Calculated properties

HSE gives a Ga vacancy in the interface region of an Al2O3 overlayer on Ga-terminated GaAs(001) (3.2 Å into the GaAs from interface 1, the upper cation-terminated (001) face of GaAs against Al2O3, at a site bonded to 4 As) (remark: one site in one model; the defect moves or rebonds away from this site) a total spin magnetization in charge state +1 of 0.00 μ_B and a minimum As–As distance across the vacancy (q = +1) of 2.48 Å.
HSE gives H interstitial near the HfSiO4–Si(001) interface (0.1 Å into the Si from interface 2, the lower (001) face of Si against HfSiO4, bonded to 1 O at charge +1, bonded to 1 Si at charge -1) (remark: one site in one model) a total spin magnetization in charge state +1 of 0.00 μ_B, a minimum bond length at the H atom (H–O bond), charge state +1 of 0.985 Å and an intrinsic atomic orbital (IAO) partial charge of H in charge state +1 of 0.40 e.
HSE gives V on Si's site with added H near the interface of nitrided SiO2 on the polar faces of 4H-SiC (3.1 Å into the 4H-SiC from interface 1, the Si face, (0001), of 4H-SiC against nitrided SiO2) (remark: one site in one model) a total spin magnetization in charge state -2 of 2 μ_B and a maximum on-site spin moment from Hirshfeld partitioning, on V, charge state -2 of 1.78 μ_B.
HSE gives the Si dangling bond backed by N_2O, with added S, in the interface region of Si4O5N2 on a Si(001) substrate (1.9 Å into the amorphous Si4O5N2 from interface 1) (remark: one site in one model) a total spin magnetization in charge state -1 of 0.00 μ_B, a minimum bond length at the S atom (S–Si bond), charge state -1 of 1.985 Å and an intrinsic atomic orbital (IAO) partial charge of S in charge state -1 of -0.71 e.
HSE gives an O vacancy near the o-HfO2(100)/a-SiO2 interface (1.8 Å into the orthorhombic HfO2 from interface 2, at a site bonded to 3 Hf) (remark: one site in one model) a total spin magnetization in charge state -1 of 1 μ_B, a minimum Hf–Hf distance across the vacancy (q = -1) of 3.16 Å and a maximum on-site spin moment from Hirshfeld partitioning, on Hf, charge state -1 of 0.24 μ_B.
HSE gives a Si vacancy close to the SiO2/strained Si0.75Ge0.25(001) interface (in-plane lattice constant of Si) (0.9 Å into the Si0.75Ge0.25 from interface 1, at a site bonded to 2 O + 2 Si) (remark: one site in one model; the defect moves or rebonds away from this site) a total spin magnetization in charge state 0 of 0.00 μ_B and a minimum O-Si distance across the vacancy (q = 0) of 1.63 Å.
HSE predicts that an Si₂=N• dangling bond with added F near the polar-face Si3N4/GaN interface (2.7 Å into the amorphous Si3N4 from interface 1, the Ga face, (0001), of GaN against Si3N4) (remark: one site in one model; the passivant doesn't stay bonded at the defect; the defect moves or rebonds away from this site) has a total spin magnetization in charge state -2 of 0.00 μ_B, a minimum bond length at the F atom (F–Ga bond), charge state -2 of 1.766 Å and an intrinsic atomic orbital (IAO) partial charge of F in charge state -2 of -0.55 e.
HSE predicts that an In vacancy near the interface of Al2O3 on In0.5Ga0.5As(110) (7.0 Å into the In0.5Ga0.5As from interface 2, the lower (110) face of In0.5Ga0.5As against Al2O3, at a site bonded to 4 As) (remark: one site in one model) has a total spin magnetization in charge state -2 of 1 μ_B, a minimum As–As distance across the vacancy (q = -2) of 3.57 Å and a maximum on-site spin moment from Hirshfeld partitioning, on As, charge state -2 of 0.51 μ_B.
HSE predicts that N on O's site near the interface of SiO2 on Si(001) (5.5 Å into the amorphous SiO2 from interface 2, at a site bonded to 2 Si) (remark: one site in one model) has a total spin magnetization in charge state -1 of 0.00 μ_B, a minimum bond length at the N atom (N–Si bond), charge state -1 of 1.613 Å and an intrinsic atomic orbital (IAO) partial charge of N in charge state -1 of -1.24 e.
HSE gives N on O's site with added H near the interface of amorphous Al2O3 on amorphous InGaZn4O7 (0.3 Å into the amorphous Al2O3 from interface 1) (remark: one site in one model) a total spin magnetization in charge state +5 of 1 μ_B and a maximum on-site spin moment from Hirshfeld partitioning, on N, charge state +5 of 0.54 μ_B.
HSE predicts that C on O's site with added H near the interface of amorphous Al2O3 on bixbyite In2O3(001) (6.2 Å into the bixbyite In2O3 from interface 1) (remark: one site in one model; the passivant doesn't stay bonded at the defect; its depth differs with its charge) has a total spin magnetization in charge state +7 of 0.00 μ_B.
HSE predicts that a Si vacancy containing extra H near the interface of amorphous SiO2 on amorphous InGaZnO4 (1.8 Å into the amorphous SiO2 from interface 1) (remark: one site in one model) has a total spin magnetization in charge state -1 of 0.00 μ_B, a minimum bond length at the H atom (H–O bond), charge state -1 of 0.985 Å and an intrinsic atomic orbital (IAO) partial charge of H in charge state -1 of 0.40 e.